Simulation summary

| Compound | Symmetry | Case | Theory | Remark | Surface energy [J/m2] |
|---|---|---|---|---|---|
| InMn2Th2 | Cmmm | (130)-oriented surface | DFT (r2SCAN) | - | 1.1 |
| V4BS8 | F-43m | (311)-oriented surface | DFT (r2SCAN) | - | 0.5 |
| Cu6FeO8 | Fm-3m | (331) surface | DFT (r2SCAN) | - | 1.0 |
| Mn2Ba3As2Te2 | R-3m | (10-14)-oriented surface | DFT (r2SCAN) | may be polar | 0.5 |